{"compound": "InAl3As3P", "space_group": "No. 38", "method": "revTPSS", "theoretical band gap [eV]": 1.07}
{"compound": "Cd3PbS3Se", "space_group": "No. 123", "system": "using the Cd3HgS3Se cell parameters", "method": "HSE", "theoretical band gap [eV]": 0.00}
{"compound": "In3Al2PSb4", "space_group": "No. 8", "method": "HSE", "theoretical band gap [eV]": 0.83}
{"compound": "Bi2WO6", "space_group": "Aea2", "system": "-4.5% biaxial strain in the (001) plane", "method": "r2SCANh", "theoretical band gap [eV]": 3.12}
{"compound": "KZnN3O6", "space_group": "No. 146", "system": "using the KCdN3O6 cell parameters", "method": "BEEF-vdW", "theoretical band gap [eV]": 2.48}
{"compound": "Cs2LiMnH6", "space_group": "No. 164", "method": "PBEsol+SOC", "theoretical band gap [eV]": 0.17}
{"compound": "Cs3NbO4", "space_group": "I-42m", "method": "DD-r2SCANH", "theoretical band gap [eV]": 6.31}
{"compound": "C2Br4", "space_group": "No. 14", "system": "P = 2 GPa", "method": "rev-vdW-DF2", "theoretical band gap [eV]": 2.97}
{"compound": "Hf6Sb2As", "space_group": "No. 189", "method": "HSE", "theoretical band gap [eV]": 0.00}
{"compound": "ZnTl3AsSe4", "space_group": "P1", "system": "-0.5% biaxial strain in the (001) plane", "method": "HSEsol", "theoretical band gap [eV]": 0.66}
{"compound": "Cd3PbS2Te2", "space_group": "No. 6", "system": "using the Cd3HgS2Te2 cell parameters", "method": "HSE", "theoretical band gap [eV]": 0.69}
{"compound": "WO3", "space_group": "P4/nmm", "system": "+2.25% shear strain between [001] and [100]", "lab value": "unstrained WO3 (P21/c): band gap = 2.7 eV (indirect)", "method": "N12-SX", "theoretical band gap [eV]": 1.99}
{"compound": "MoZrTi2O8", "space_group": "No. 89", "method": "rMS-RPBEl", "theoretical band gap [eV]": 0.46}
{"compound": "Zr3GeO8", "space_group": "No. 121", "method": "HSE", "theoretical band gap [eV]": 5.77}
{"compound": "Ca3Ag4In2", "space_group": "No. 12", "system": "uniaxial strain ∥ [100]: -1.2%", "method": "r²SCAN", "theoretical band gap [eV]": 0.00}
{"compound": "Cd2LaRh", "space_group": "Cmcm", "method": "GGA-PBEsol", "theoretical band gap [eV]": 0.00}
{"compound": "beta1-Cu3Al", "system": "-0.75% (110) biaxial strain", "method": "r2SCAN+D3(BJ)", "theoretical band gap [eV]": 0.00}
{"compound": "Hg3S2Te", "space_group": "No. 44", "method": "AM05", "theoretical band gap [eV]": 0.00}
{"compound": "C6H5FN2", "space_group": "P-1", "method": "optB86b-vdW", "theoretical band gap [eV]": 3.57}
{"compound": "Cd2ZnWO6", "space_group": "P21/c", "system": "+1.5% shear strain between [001] and [010]", "method": "optB88-vdW", "theoretical band gap [eV]": 2.47}
{"compound": "Na2Al2As3", "space_group": "P21/c", "system": "+1.2% biaxial strain in the (010) plane", "method": "LDA", "theoretical band gap [eV]": 1.11}
{"compound": "AlSbSe", "space_group": "No. 11", "method": "r2SCAN+D3(BJ)", "theoretical band gap [eV]": 1.41}
{"compound": "VNb2S3Se3", "space_group": "No. 156", "method": "r2SCAN+D3(BJ)", "theoretical band gap [eV]": 0.00}
{"compound": "YGaCl6", "space_group": "R-3", "system": "on the lattice of BiGaCl6", "method": "HSE", "theoretical band gap [eV]": 4.31}